DFT results

DFT-r2SCAN run on SnCd₃Se₄ (I4̄2m, No. 121), under uniaxial strain of +2% in the [100] direction finished: calculated band gap = 1.22 eV
r2SCAN+rVV10 run on CuIr₂Ag (P4/mmm, No. 123) finished: calculated band gap = 0.00 eV
DFT-HSE06 run on LiSrP (P4/nmm) finished: lowest optical phonon at the zone centre (negative if imaginary) = 101.4 cm⁻¹
SevenNet-0+D3(BJ) (machine-learned potential) run on AlInGa2S4Se2 (P1) finished: volume = 23.0 Å³/atom
HISS run on AlHfC₂ (P4/mmm, No. 123), under uniaxial strain of -2.4% in the [001] direction finished: density of states within about 0.2 eV of the Fermi level = 0.482 states/eV per atom, mean Fermi velocity = 5.189 10⁵ m/s, energy relative to the unstrained cell = 8.563 meV/atom, uniaxial stress, positive in tension = -9.903 GPa
DFT-HSE06 run on SnPbGe4S2Te4 (Cm), -1.5% biaxial strain in the (001) plane finished: calculated band gap = 0.69 eV
DFT-HSE06 run on Be₄Te₃O (P4̄3m, No. 215) finished: calculated band gap = 0.58 eV
SevenNet-l3i5 (machine-learned potential) run on GaAl5SbAs5 (P3m1) finished: lowest optical phonon at the zone centre (negative if imaginary) = 37.30 cm⁻¹
DFT (LDA) run on InAuTi (F4̄3m, No. 216) finished: energy of formation = -0.28 eV/atom
PET-OMAD-S (machine-learned potential) run on InHgCuTe₃ (Cm, No. 8) finished: bulk modulus = 45 GPa
PET-OMAD-S (machine-learned potential) run on Ni3Sn (P63/mmc), -0.8% biaxial strain in the (0001) plane finished: energy relative to the unstrained cell = 1.552 meV/atom, mean in-plane stress, positive in tension = -2.599 GPa
HISS run on GaZn₂Ti₃ (P4/mmm, No. 123), (001) plane strained biaxially by +1.5%, remaining dimensions unchanged finished: calculated band gap = 0.00 eV
r2SCAN+D3(BJ)-ATM run on titanite-type CaGe2O5 (C2/c) finished: calculated band gap = 3.54 eV
DFT-PBEsol run on Rb₂Mg₂AsBi (P4mm, No. 99) finished: elastic constant C13 = 12.42 GPa, elastic constant C33 = 30.62 GPa, elastic constant C44 = 10.41 GPa, Poisson's ratio (Hill average) = 0.228, longitudinal speed of sound in a polycrystal = 3.071 km/s, transverse speed of sound in a polycrystal = 1.823 km/s
rVV10 run on VZrSe₄ (C2/m, No. 12) finished: calculated band gap = 0.00 eV
DFT-r2SCAN run on MoV₆ (R3̄, No. 148), biaxially strained by -1.5% in the (0001) plane finished: lattice constant a = 11.02 Å, lattice constant c = 2.690 Å, density = 7.066 g/cm³, mean distance to the nearest neighbour = 2.515 Å, shortest distance from V to its first shell of neighbours = 2.504 Å, longest distance from V to its first shell of neighbours = 3.035 Å